Computed values

When monoclinic BaAg3Si2 (space group C2/m) is calculated with r²SCAN, the 11 component of the elastic stiffness tensor in Voigt notation is 101 GPa, the 12 component of the elastic stiffness tensor in Voigt notation is 40.9 GPa, the 13 component of the elastic stiffness tensor in Voigt notation is 66.1 GPa, the 22 component of the elastic stiffness tensor in Voigt notation is 100 GPa, the 23 component of the elastic stiffness tensor in Voigt notation is 50.0 GPa and the 33 component of the elastic stiffness tensor in Voigt notation is 98.7 GPa.

When monoclinic ScAu (space group P2_1/m) is calculated with r²SCAN, the 46 component of the elastic stiffness tensor in Voigt notation is -2.3 GPa.

We ran r²SCAN on Ag3Mg2PtO6 (space group C2/m) and found that its 44 component of the elastic stiffness tensor in Voigt notation is 14.3 GPa, its 55 component of the elastic stiffness tensor in Voigt notation is 14.8 GPa, its 66 component of the elastic stiffness tensor in Voigt notation is 55.5 GPa, its 15 component of the elastic stiffness tensor in Voigt notation is 0.9 GPa, its 25 component of the elastic stiffness tensor in Voigt notation is -0.1 GPa and its 35 component of the elastic stiffness tensor in Voigt notation is -0.9 GPa.

We ran r²SCAN+rVV10 on monoclinic C17H18O2 (space group P2_1) and found that its 11 component of the elastic stiffness tensor in Voigt notation is 15.1 GPa, its 12 component of the elastic stiffness tensor in Voigt notation is 13.3 GPa, its 13 component of the elastic stiffness tensor in Voigt notation is 9.5 GPa, its 22 component of the elastic stiffness tensor in Voigt notation is 14.2 GPa, its 23 component of the elastic stiffness tensor in Voigt notation is 7.4 GPa and its 33 component of the elastic stiffness tensor in Voigt notation is 22.1 GPa.